Calculations on the C49 titanium disilicide (131) surface (space group Cmcm) with r²SCAN+rVV10 yield a surface energy of 1.86 J m⁻².